First-principles data

Within DFT (r2SCAN), Ga₅InP₆ (P31m, #157) is found to have an enthalpy of formation of -0.48 eV per atom.
Within MACE-MPA-0 (machine-learned potential), ScYCa₄S₆ (C2/m, #12) (remark: without LO-TO splitting) is found to have a highest-frequency Γ mode without LO–TO splitting of 265 1/cm.